Simulation summary

r2SCAN+rVV10 predicts that O-covered Al(100) at a coverage of 18.9 O atoms/nm², starting from the clean surface (1.27 nm² cell) (remark: a rebuilt layer, which a real surface needn't reach) has a number of broken back bonds in the cell of 65.
r²SCAN gives Ru on Hf's site in HfO2 in Pca21 a Bader charge of the Ru atom (defect charge +4) of 2.46 e, a Bader charge of the Ru atom (defect charge +3) of 2.30 e, a Bader charge of the Ru atom (defect charge +2) of 2.23 e, a Bader charge of the Ru atom (defect charge +1) of 2.14 e, a Bader charge of the Ru atom (defect charge 0) of 1.87 e and a Bader charge of the Ru atom (defect charge -1) of 1.55 e.
r2SCAN+rVV10//rev-vdW-DF2 gives Ta(NH2)(HI)I4 adsorbed on N-terminated ε-TaN(10-11) (remark: the same calculation in rev-vdW-DF2 missed its lab check; some starts fell apart, so it may be short-lived) a formation energy (against Ta(s), HI(g), NH3(g) and H2(g)) of -7.26 eV.
RPBE-D3//r2SCAN+rVV10 predicts that SiH2I2 on clean monoclinic ZrO2(-111) (coverage 0.75 per nm², reacted: split into SiH2I (on O and Zr) and I (on Zr), 1 I-Si bond opened) (remark: not checked against measurements; other products may be lower) has a reactive adsorption energy from the gas (negative if exothermic) of -2.28 eV.
rev-vdW-DF2 gives CH3CHCH2 adsorbed on W(110) (remark: this method missed its lab check on binding energies) a harmonic free energy of adsorption at 10 Pa (200 °C) of -0.56 eV, a harmonic free energy of adsorption at 10 Pa (300 °C) of -0.29 eV and a harmonic free energy of adsorption at 10 Pa (400 °C) of -0.01 eV.
PBEsol gives wurtzite ZnO with 50% Mg on the cation sublattice ((0001) film at -2% biaxial strain, one quasi-random Zn24Mg24O48 cell, uniform polarization reversal through the layered hexagonal structure) (remark: not checked against measurements) a switching barrier of 291.3 meV per formula unit and an energy of the reversed state relative to the start, with the dopants left in place of -0.1 meV per formula unit.
RPBE on rescaled PBEsol geometries predicts that a free-standing 0.41 nm thick (111) film of CoAl in Pm-3m (5 atomic layers, both faces Al-terminated, 300 K, current along [1-21]) (remark: not checked against measurements) has a ballistic conductance per width (Fermi level shifted by -0.2 eV) of 5.05 G₀/nm, a ballistic conductance per width (Fermi level shifted by -0.1 eV) of 5.42 G₀/nm, a ballistic conductance per width (Fermi level shifted by +0.1 eV) of 3.20 G₀/nm and a ballistic conductance per width (Fermi level shifted by +0.2 eV) of 3.66 G₀/nm.
RPBE//r2SCAN+rVV10 gives the etch step (*Ge)2SiCl2 + HCl(g) → (*Ge)SiCl3 + *GeH (HCl breaking the Si-Ge back bond; once the site has reacted with 1 HCl) on dimerized Si0.5Ge0.5(100)-(2×1) with all dimer atoms singly capped by chlorine (at the Si that starts bonded to Cl at 2.05, Cl at 2.07, Ge at 2.40 and Ge at 2.41 Å, whose 2.41 Å bond breaks, 1.22 nm² cell) (remark: not checked against measurements; includes the strain of a crowded layer; one random arrangement of the alloy) an adsorption energy before reaction (negative if bound) of 0.08 eV and a reaction energy (from the separated reactants to the product, at the best site found) of 0.15 eV.
RPBE + defect scattering theory gives an O interstitial defect in titanium disilicide in Fddd (with a the shortest axis and c the longest) (remark: not checked against measurements) a residual resistivity in the dilute limit (averaged over directions) of 15.5 μΩ cm per at.%.
scalar-relativistic CCSD(T) gives the argon–osmium neutral-atom pair in isolation (lowest electronic state found, head-on collision, by centre-of-mass energy) (remark: not checked against measurements; lacks spin-orbit coupling, which matters here) a distance of closest approach (at 1 eV) of 2.335 Å, a distance of closest approach (at 3 eV) of 1.973 Å, a distance of closest approach (at 10 eV) of 1.635 Å, a distance of closest approach (at 30 eV) of 1.359 Å and a distance of closest approach (at 100 eV) of 1.075 Å.
ωB97X-D3(BJ) predicts that gaseous SnBr3⁻ (singlet, anion of: tin tribromide) has a zero-point energy of 0.052 eV.
rev-vdW-DF2 gives HCOO adsorbed on Cl-precovered Mo(110) with 5.3 Cl atoms per nm² (1.12 nm² cell) (remark: the layer rearranges into a higher form than its reference, and a lower one may exist) a shortest bond from adsorbate O to surface Mo of 2.10 Å, a O-C bond length within the adsorbate of 1.27 Å and a C-H bond length within the adsorbate of 1.10 Å.